Compound; Symmetry; System; Theory; Mass-weighted displacement ΔQ between the charge states (+2/+1) [amu^½ Å]; Largest displacement of an atom between the charge states (+2/+1) [Å]
monoclinic HfO2; P21/c; W on Hf's site, net spin 0 μB at charge +2 and 1 μB at charge +1; DD-r2SCAN; 1.62; 0.12